Computed values

K2Ca2BiAs (P4mm) by LDA → bulk modulus 22 GPa
stannite-type Cu2HgGeS4 by HSE → calculated smallest direct gap 1.124 eV; vs experimental value: Cu2HgGeS4 (high-temperature orthorhombic, Pmn21): band gap = 1.6 eV
Ge6SiC (R3m), [0001] axis strained uniaxially by -0.5% by r²SCAN → lowest optical phonon at the zone centre (negative if imaginary) 58.89 cm⁻¹
CsNa2CuO2 (I4/mmm) by HSE → calculated smallest direct gap 3.830 eV
LaAg2InO4 (P-3m1) by LDA → formation energy -1.7 eV/atom
HfCu4Al (F-43m) by GGA-PBEsol → volume 13 Å³/atom
Mg2SeTe (R3m), -1.2% biaxial strain in the (0001) plane by r²SCAN → lowest optical phonon at the zone centre (negative if imaginary) 48.49 cm⁻¹
Pt2CuAl2 (P3m1), using the Ni2CuAl2 cell parameters by HSE → calculated band gap 0.0 eV
Sr2GaGe (Amm2) by GGA-PBEsol → volume 29 Å³/atom
MgRh3B (Amm2) by HSE → formation energy -0.5 eV/atom
Mg2AsI (R3m) by MACE-MPA-0 (machine-learned potential) → elastic constant C11 57.77 GPa, elastic constant C12 17.22 GPa, elastic constant C13 -4.29 GPa, elastic constant C33 25.30 GPa, elastic constant C44 -8.65 GPa
TiIr7 (Fm-3m), (001) in-plane biaxial strain of -2% by r²SCAN (remark: without LO-TO splitting) → highest zone-center phonon frequency 229 cm-1